When RbKAsP2 (space group Fmmm) is calculated with r²SCAN+rVV10, the energy of formation is -0.5 eV per atom. We ran r²SCAN+rVV10 on Lu3MgN (space group Pm-3m) and found that its energy of formation is -0.8 eV per atom. We ran DFT (r2SCAN) on Pb3SnSiSe7 (space group P63) and found that its energy of formation is -0.6 eV per atom. We ran DFT (r2SCAN) on La3MgAlS7 (space group P63) and found that its energy of formation is -2.2 eV per atom. When Sc3IF8 (space group I4mm) is calculated with DFT (r2SCAN), the energy of formation is -3.9 eV per atom. When La2BiTe (space group R-3m) is calculated with DFT (r2SCAN), the energy of formation is -1.6 eV per atom. We ran DFT (r2SCAN) on RuB (space group Cmcm) and found that its energy of formation is -0.1 eV per atom. We ran r²SCAN+U on hexagonal FeInO3 and found that its energy of formation is -1.8 eV per atom. We ran r²SCAN+rVV10 on KHgBrCl (space group I4/mmm) and found that its energy of formation is -1.2 eV per atom. When elpasolite Cs2KBiF6 is calculated with hybrid DFT (HSE06), the energy of formation is -2.7 eV per atom. When Ca3SbN (space group Pm-3m) is calculated with r²SCAN+rVV10, the energy of formation is -1.3 eV per atom. We ran DFT (r2SCAN) on CsNaAc2O4 (space group P-6m2) and found that its energy of formation is -2.7 eV per atom. We ran r²SCAN+rVV10 on BaNiTe2 (space group P4/nmm) and found that its energy of formation is -1.1 eV per atom. When LiBaLuSe3 (space group Cmcm) is calculated with r²SCAN+rVV10, the energy of formation is -2.1 eV per atom. When Cs2CaSiO4 (space group Pnma) is calculated with DFT (r2SCAN), the energy of formation is -2.7 eV per atom. We ran DFT (r2SCAN) on johachidolite (CaAlB3O7) and found that its energy of formation is -3.0 eV per atom. We ran r²SCAN+rVV10 on CsHg2ScCl6 (space group C2/m) and found that its energy of formation is -1.8 eV per atom. We ran DFT (r2SCAN) on YZrCN (space group R3m) and found that its energy of formation is -1.4 eV per atom. When ordered Ga0.75Al0.25 (space group Cm) is calculated with DFT (r2SCAN), the energy of formation is 0.0 eV per atom. We ran DFT (r2SCAN) on Zr3Zn (space group P4/mmm) and found that its energy of formation is -0.1 eV per atom. When Ba2TiO3(TeO3) (space group R3m) is calculated with DFT (r2SCAN), the energy of formation is -2.6 eV per atom. When CuPt-ordered InSb0.5As0.5 is calculated with r²SCAN+rVV10, the energy of formation is -0.3 eV per atom. When Sb2S3 (space group P21/m) is calculated with r²SCAN+rVV10, the energy of formation is -0.3 eV per atom. In the lab, Sb2S3 (amorphous) shows a formation enthalpy of -35.2 kcal/mol (298 K, orange form). We ran DFT (r2SCAN) on PdSb6 (space group R-3) and found that its energy of formation is -0.1 eV per atom.